First-principles data

Calculations on Zn2TlKP2 (space group P-3m1) with PET-OMat-S (machine-learned potential) yield a polycrystalline shear modulus in the Voigt-Reuss-Hill approximation of 23.99 GPa, a polycrystalline Young's modulus (Hill) of 59.30 GPa, an elastic stiffness c11 of 103.1 GPa, an elastic stiffness c12 of 32.45 GPa, an elastic stiffness c13 of 13.88 GPa and an elastic stiffness c33 of 45.01 GPa.
With DFT (PBEsol), we obtain for CuMnY2Si4 (space group Amm2) (in the unit cell of La2MnCuSi4) a net magnetic moment μ of 0.23 Bohr magnetons per atom.